{"compound": "NiFeHfSi₂", "space_group": "No. 119", "system": "-2.4% strain along [001], no Poisson relaxation", "method": "PET-OMat-S (machine-learned potential)", "remark": "without LO-TO splitting", "ω_max(Γ) [1/cm]": 542}
{"compound": "CdAs2", "space_group": "I4122", "experiment": "band gap 1.0 eV (approximate value, crystalline)", "method": "hybrid DFT (HSE06)", "computed E_gap [eV]": 0.95}